First-principles data

| Formula | Space group | System | Theory | Calculated band gap Eg [eV] |
|---|---|---|---|---|
| SnBiSbTe4 | R3m | sheet, 1 layer | GGA-PBE | 0.69 |